| Compound | Theory | Remark | E_diss at 0 K [eV] |
|---|---|---|---|
| the gas-phase dissociation Ta(OMe)⁺ → Ta + OCH3⁺ (rearranged) | ωB97M-V//ωB97X-D3(BJ) | not checked against measurements; includes a large, rough spin-orbit shift; a ground state's spin is unsure; an atom's spin-orbit lowering may be too small | 4.75 |
| gas-phase dissociation ScCl2(OMe)⁺ → ScCl2 + OCH3⁺ (rearranged) | ωB97M-V//ωB97X-D3(BJ) | not checked against measurements; unsure, as CCSD(T) disagrees | 2.06 |